Formula & Space group & Functional & Average DOS within approximately ±0.2 eV of the Fermi level [states/eV per atom] & Average Fermi velocity [10⁵ m/s] & Spin polarisation near the Fermi level [%] & Maximum atom-resolved spin moment [Bohr magnetons] & experiment \\
\hline
L10 NiFe & P4/mmm, no. 123 & PW91 & 0.619 & 4.573 & -29.06 & 2.555 & Fe0.5Ni0.5 (alloy, Fm-3m): ordered moment 2.54 μB (single crystal, for Fe, 300 K, disordered, neutron scattering) \\